When ScP2 (P6/mmm) is calculated with WC, the cell volume per atom is 16.3 Å^3/atom.